First-principles data

* CrLiRbO4 (P31c), Va_{Rb}^0, simulation box of 42 atoms: HSE06 calculated largest energy gap near the Fermi level 3.985 eV, calculated E_LUMO − E_HOMO 0.000 eV, total spin moment m_s of the cell 1 μ_B, maximum site-projected spin moment 0.110 μ_B